Calculated properties

compound; space group; system; method; result
CaMn2O3; P21/m, No. 11; -; r2SCAN; largest local magnetic moment (spin contribution) 4.330 μB
Ga2TaNbN4; P3m1, No. 156; P3m1 ordering, 10% unlike pairs; LDA; DOS within ~0.4 eV of E_F 0.187 states/eV per atom
Al2NP; P-6m2, No. 187; -; r2SCAN; calculated bandgap 1.0 eV
ordered PtSi0.25Ge0.75; Pm, No. 6; -; MACE-MPA-0 (machine-learned potential); "polycrystalline shear modulus in the Voigt-Reuss-Hill approximation 48.19 GPa; Young's modulus (Voigt–Reuss–Hill average) 131.0 GPa"
PbSi3C2Ge2; P3m1, No. 156; -; r2SCAN; DOS within ~0.2 eV of E_F 0.164 states/eV per atom
ordered Ge0.5Si0.5P; P3m1, No. 156; 0.5 GPa; GLLB-SC; hole effective mass (harmonic mean over directions) 0.471 m0
PtPdGe2; P21/m; +3% uniaxial strain along [010], other dimensions held; LDA; DOS within ~0.2 eV of E_F 0.274 states/eV per atom
β-Li3AsO4; -; uniaxially strained by +1.2% along [001]; optB88-vdW; hole effective mass (harmonic mean over directions) 2.948 m0